When the H$_\text{i}$–B$_\text{N}$ pair in h-boron nitride (at the measured lattice, charge 0, spin 1/2, about Cs symmetry, nucleus: N with 3 B at 1.43 to 1.46 Å, 2.66 Å from the atom with the most spin, mean of 2 alike) is calculated with r²SCAN on HSE06 geometries, the e²Qq/h (¹⁴N) is 0.41 MHz and the ∫(ρ↑ − ρ↓) dV over the atom's Voronoi cell is 0.021 electrons.
We ran DFT-r2SCAN on a Zn atom (bonded to 4 O; to 5 O without the defect; 2.25 Å from the defect) at interstitial H (charge -1; as a hydroxyl; nearest metals Zn at 2.2 Å, In at 2.4 Å, In at 2.5 Å, In at 2.7 Å and In at 3.1 Å) in a-In-Zn-O (cation ratio In:Zn = 5:1) (remark: not checked against measurements; a learned potential made the glass; the structure isn't a minimum in HSE06; it may ionize in a larger cell; metals trap two of the electrons, and in HSE06 such forms are almost never as stable as charge +1; includes a lasting rearrangement of the glass; without the cell's charged background, about 0.2 eV higher per unit of positive charge; with the core hole its sign may differ) and found that its initial-state Zn 1s core-level shift (CLS) from the mean Zn binding energy in the defect-free film is 0.23 eV and its ΔE$_B$(Zn 1s, initial state) with respect to the same site in the defect-free cell is 0.42 eV.
When the conversion of adsorbed Rh(acac)(CO)$_2$ into Rh(CH$_3$C(O)CHC(CH$_2$)O)(CO)$_2$* and H* on Rh(111) pre-covered with 7.6 CO species nm⁻² (1.57 nm² cell, acac: acetylacetonate) is calculated with harmonic transition-state theory on RPBE//rev-vdW-DF2 (remark: the barrier may be far too high, as the path may not begin at the reactant's lowest pose; may be too fast, as any rise to the separated fragments isn't counted), the log10 γ (reaction probability per gas-phase collision with the surface, no blocking by the layer, 300 °C) is -30.5.
When the gas-phase abstraction Al(CH$_3$CH(CH$_3$)O)(CH$_3$)$_2$ + Br -> Al(CH$_3$C(CH$_3$)O)(CH$_3$)$_2$ + HBr is calculated with PBE0-D3(BJ)//ωB97X-D3(BJ), the 298 K reaction enthalpy is 9.3 kJ mol⁻¹.
When interstitial Nb in Ti2N in P42/mnm is calculated with optB86b-vdW on r²SCAN geometries (remark: not checked against measurements; it pushes an atom of Ti off its site), the heat of solution of Nb from bulk niobium is 5.22 eV.
When the band of the rock of CH3 bonded to N (mixed with the rock of CH3 bonded to C; rock of CH2 bonded to C and N; the higher in wavenumber of 2 such; one mode per cell) at the reacting site after the step (O)2Hf(NEtMe)2* + H2O → (O)2Hf(NEtMe)(OH)* + HNEtMe (earlier: Hf(NEtMe)4 binds at O-H and loses NEtMe as HNEtMe, then the grafted group loses NEtMe as HNEtMe to another O-H) on amorphous SiO$_2$ surface carrying 4.1 × 10¹⁴ OH/cm² (cell covering 1.5 square nanometres) is calculated with r²SCAN+rVV10 (remark: such values missed their lab check in r2SCAN+rVV10; one small patch, and a learned potential made the glass; the product may have lower forms), the vibrational frequency in the harmonic approximation is 1236 1/cm.
We ran DFT-HSE06 on Sn$_\text{Zn}$ in zinc telluride (ZnTe) (spin state with total moment 0 μB for defect charge +2 and 1 μB for defect charge +1) (remark: from an extrapolated curve; such barriers missed their lab check, and real ones can be far lower) and found that its classical electron-capture energy barrier from the crossing of the configuration-coordinate curves, initial charge +2 is 1.08 eV.
We ran DFT-HSE06 on an O vacancy with added H near the interface of orthorhombic Hf0.5Zr0.5O2(100) on amorphous SiO2 (1.9 Å into the amorphous SiO2 from interface 1) (remark: one site in one model; one charge is only metastable; the passivant doesn't stay bonded at the defect; this method missed its lab check) and found that its ε(+1/0) above the valence band of orthorhombic-phase Hf$_{0.5}$Zr$_{0.5}$O$_2$ is 5.76 eV.
When Cl_O in amorphous In-Ga-Zn-O (In:Ga:Zn = 1:1:2) (E$_F$ = E$_C$, relative to ½Cl$_2$ and ½O$_2$, O site with neighbors Zn (1.94 Å), Zn (2.00 Å), In (2.12 Å) and Ga (2.14 Å) in the pristine host) is calculated with HSE06 (relaxed in HSE06) (remark: a learned potential made the glass; not checked against measurements; one site in one model; includes a lasting rearrangement of the glass), the formation energy in charge state +1 is 1.51 eV.
When Pd on Ga's site in β-Ga2O3 in C2/m (on the Ga site with 6 O neighbours at a mean 2.00 Å, net spin 0 μB at charge +1 and 1 μB at charge 0) is calculated with DD-r²SCAN, the ε(+1/0) − E$_v$ is 2.88 eV and the E$_c$ − ε(+1/0) is 2.66 eV.
When a polar o-phase (Pca21) Hf$_{0.5}$Zr$_{0.5}$O$_2$ (001) film with 6 layers of metal ions and vacuum on both sides (polar axis ∥ c, Hf–Zr alternating planes, 1×2 cell, 2(OH⁻ on +P face + H⁺ on −P face), 2 Nd on Hf and 1 V_O per 53 Å² cell, dopants away from both surfaces in the middle layers) is calculated with r²SCAN on r²SCAN+rVV10 geometries (remark: not checked against measurements; the doped film is only metastable; includes a rearrangement of a face), the ΔE$_{sol}$ for host + hexagonal Nd$_2$O$_3$ → Nd-doped host + monoclinic HfO$_2$ is -0.003 eV per Nd.
When the transition state of the gas-phase ligand exchange Cu(dmap)2 + SiH(CH3)3 → CuH(dmap) + Si(CH3)3(OCH(CH2N(CH3)2)(CH3)) (doublet path; dmap: 1-dimethylamino-2-propoxide) is calculated with ωB97X-D3(BJ), the distance between the Cu and O atoms of the bond being broken is 1.96 angstrom, the Mayer bond index of the breaking Cu···O bond is 0.72, the distance between the Si and H atoms of the bond being broken is 1.67 angstrom, the Mayer bond index of the breaking Si···H bond is 0.52, the length of the forming Cu–H bond is 1.67 angstrom and the Mayer bond index for the forming Cu-H bond is 0.42.
We ran r²SCAN+rVV10 on a C atom (bonded to 3 H and C; one of 4 alike) of intact adsorbed SiH3(NiPr2) on pristine monoclinic ZrO$_2$($\bar{1}$11) (0.75 nm⁻² coverage) and found that its d(C–H) is 1.09 angstrom, its interatomic distance between bonded C atoms is 1.53 angstrom and its vertical distance above the highest heavy atom of the adsorbate-free surface is 3.7 angstrom.
When a 4-atom Zn cluster on Ti(0001) (lowest heaped or upright form) is calculated with DFT-PBEsol (remark: the program warned about an electronic state; the slab's magnetism may be an artefact), the min. d(Zn–Zn), intracluster is 2.52 angstrom, the closest contact with a surface Ti atom is 2.64 angstrom, the Σm_Hirshfeld over the cluster atoms (spin only) is 0.0 μB and the cluster–support adhesion energy, E$_{adh}$ (gas-phase cluster fixed in the adsorbed geometry as reference, positive for binding) is 5.39 eV.
We ran HSE06 ΔSCF on r²SCAN+rVV10 geometries on a C atom (bonded to 3 H and C) of intact adsorbed MeCHO on a-Si$_2$N$_2$O terminated by NH$_2$ (1.7 nm⁻²), OH (3.4 nm⁻²) and NH (3.4 nm⁻²) (0.85 nm⁻² coverage) (remark: not checked against measurements; one small patch, and a learned potential made the glass; the surface is metastable, as it has a lower form; at best metastable, as a reacted form is lower) and found that its core-level C 1s binding-energy shift (relative to C bonded to 3 H and C in gaseous MeCHO) is -1.28 eV.
We ran DFT-r2SCAN on Pt substituting for Ta in amorphous TaB$_2$ (sample mean, one value per site) (remark: not checked against measurements; a learned potential made the glass) and found that its substitution energy relative to bulk Pt and bulk Ta is 1.82 eV.
When the band of the symmetric N-C stretch of CH3 bonded to N (the lower in wavenumber of 2 such; one mode per cell) at the reacting site after the step N-H* + Hf(NMe2)4 → N-Hf(NMe2)3* + HNMe2 on amorphous Si3N4 with 4.3 NH2 and 4.3 NH per nm² (1.2 nm² cell) is calculated with rev-vdW-DF2 (remark: one small patch, and a learned potential made the glass; the product may have lower forms), the avg. bond length (stretching bonds) is 1.485 angstrom.
When the reaction SiCl4(g) + H* → SiCl3* + HCl(g) (exchange with a surface group; the two bonds swap partners) at a surface Si atom on hydrogen-covered silicon (001) 2×1 surface (cell cross-section 2.36 nm² parallel to the surface) is calculated with transition-state theory on HSE06-D3(BJ)//r²SCAN+rVV10 (remark: not checked against measurements; another reaction may be faster), the common logarithm of the barrier-crossing frequency per free site, in s⁻¹, from the gas at 1 Torr and 400 °C is -9.4, the common logarithm of the barrier-crossing frequency per free site, in s⁻¹, from the gas at 1 Torr and 600 °C is -6.6, the common logarithm of the barrier-crossing frequency per free site, in s⁻¹, from the gas at 1 Torr and 800 °C is -4.8, the common logarithm of the barrier-crossing frequency per free site, in s⁻¹, from the gas at 1 Torr and 1000 °C is -3.5, the log₁₀ of the first-order rate constant for reaction from the adsorbed state, in s⁻¹, at 400 °C is -1.6 and the log₁₀ of the first-order rate constant for reaction from the adsorbed state, in s⁻¹, at 600 °C is 1.8.
When O$_\text{i}$ in ordered AlSb$_{0.5}$As$_{0.5}$ in No. 115 (atomically ordered alloy) is calculated with DFT-HSE06, the distance between O and its nearest neighbor Al in the +1 charge state is 1.81 angstrom, the distance between O and its nearest neighbor Al in the 0 charge state is 1.81 angstrom, the distance between O and its nearest neighbor Al in the -1 charge state is 1.83 angstrom and the distance between O and its nearest neighbor Al in the -2 charge state is 1.99 angstrom.
When the recoil ejection of N from the surface of bare θ-TaN(0001), ending in Ta (N atom 1.47 Å below the topmost atom, with 6 N-Ta bonds to the surface, 11.13 eV recoil along the outward surface normal, 0.89 nm² cell, 0 K, single trajectory) is calculated with r²SCAN molecular dynamics, the peak restoring force on N is 8.07 eV/Å, the outward z-displacement of N at max. force is 0.80 angstrom, the θ$_{exit}$ (from the surface normal, as the N comes clear) is 0 degrees, the lateral kinetic energy of the N atom as it clears the surface is 0.00 eV, the kinetic energy in the slab upon escape of the nitrogen atom is 0.31 eV and the maximum substrate atom displacement at the moment of N escape is 0.37 angstrom.
When an isolated Ge atom dissolved in a-SiOₓ of composition x = 1.5 (defect charge +1, E$_F$ at mid-gap, mean over cells (lowest-energy site in each)) is calculated with PBEsol on r²SCAN geometries (remark: not checked against measurements; the glass is a bond-switching model; charge or spin leaves the guest in some cells), the insertion energy relative to bulk Ge is 3.07 eV and the E$_{sol}$ vs. isolated Ge atom is -1.07 eV.
We ran RPBE//r²SCAN+rVV10 on the reaction AsH2C(CH3)3(g) → AsHC(CH3)3* + H* (dissociative adsorption) at the two atoms of one dimer (bare As and bare As) on bare (001) face of AlAs with the β-type centered (4×4) reconstruction (at the center dimer of a dimer block, 1.28 nm² supercell) (remark: not checked against measurements; other bonds change too) and found that its reaction energy with the separated reactants as the zero of energy, to the product is 1.48 eV.
When the reaction Al(hfac)(CH3)2* → Al(hfac)(CH3)* + CH3* on Al/Cu-terminated θ-CuAl2(101) (hfac: hexafluoroacetylacetonate) is calculated with rev-vdW-DF2 (remark: this method puts whole depositions too far uphill), the reaction energy for separately adsorbed reactants and products is -0.34 eV.
When a shorted capacitor of wurtzite Al0.67Sc0.33N (0001) between Ru(0001) electrodes (8 cation planes thick, ordered alloy with zigzag chains of the rarer cation, hcp Ru strained to fit the film, abrupt single-domain model, with 1 N added for each outermost cation at its top interface, polarized away from the top interface) is calculated with RPBE on r²SCAN+rVV10 geometries (remark: not checked against measurements), the out-of-plane electric field E$_z$ inside the film (negative if antiparallel to P) is -4.7 MV/cm.